Calculated properties

CuAuAl2S4 (I-4) by PBEsol+U (remark: doubtful: the cell and its end members may not have kept one structure) => alloy formation enthalpy from the I-42d parent compounds CuAlS2 and AuAlS2 -1.135 meV/atom